Within HSE06, an O vacancy near the interface of amorphous Al2O3 on ZnO(11-20) (5.5 Å into the ZnO from interface 1, at a site bonded to 4 Zn) (remark: one site in one model; a metastable level; this method missed its lab check) is found to have a trap energy ET − EV for the +2/+1 transition, with respect to the ZnO valence band of 1.89 eV, an Ec − E(+2/+1), ZnO of 0.63 eV, a (+2/+1) charge transition level above the VBM of amorphous Al₂O₃ of 1.66 eV, a conduction band minimum of amorphous Al₂O₃ minus the (+2/+1) charge transition level of 3.78 eV, a trap energy ET − EV for the +1/0 transition, with respect to the ZnO valence band of 1.37 eV and an Ec − E(+1/0), ZnO of 1.15 eV.